DFT results

Formula	Case	Method	IP [eV]
gallium monotelluride	sheet, +2% in-plane biaxial strain	rSCAN	5.53